Simulation summary

Task: estimate the DFT (r2SCAN) result for the (103) surface of La3Ni8P8 [P4/mmm] (no spin).
Answer: electron work function 4.4 eV

Q: What does DFT (r2SCAN) give for a NiScEr(112) slab [Pnma, orthorhombic] (treated as non-magnetic)?
A: The electron work function is 3.4 eV.

Task: estimate the DFT (LDA) result for a rock-salt titanium nitride(100) slab [Fm-3m, cubic].
Answer: electron work function 3.2 eV
In the lab, TiN (Fm-3m) shows a work function of 4.5 eV (approximate value).

Q: What does DFT (r2SCAN) give for an Au<sub>2</sub>Ta<sub>9</sub>(001) slab [P4/nmm, tetragonal]?
A: The electron work function is 4.9 eV.

Q: What does DFT (r2SCAN) give for a Ti<sub>6</sub>O<sub>2</sub>N(11-21) slab [P-31m, trigonal]?
A: The electron work function is 4.0 eV.

Task: estimate the DFT (r2SCAN) result for the (0001) surface of Ti4Ge2C3 [R-3m].
Answer: electron work function 5.5 eV

Task: estimate the DFT (r2SCAN) result for a CsCl-type rhodium aluminide(110) slab.
Answer: electron work function 4.9 eV

Q: What does DFT (r2SCAN) give for the (001) surface of Zr3PbSnC2 [P2/m]?
A: The electron work function is 4.8 eV.

Q: What does DFT (r2SCAN) give for an Al<sub>5</sub>Ti<sub>2</sub>Ge(101) slab [Cmmm, orthorhombic]?
A: The electron work function is 4.2 eV.

Q: What does DFT (r2SCAN) give for a WTaHf<sub>3</sub>Si<sub>3</sub>N(11-20) slab [P-6c2, hexagonal]?
A: The electron work function is 4.5 eV.

Q: What does DFT (r2SCAN) give for the (012) surface of Zr4CuAl7 [P2/m]?
A: The electron work function is 4.0 eV.

Task: estimate the DFT (r2SCAN) result for an AgPd<sub>2</sub>Ni<sub>3</sub>(001) slab [P-1, triclinic].
Answer: electron work function 5.0 eV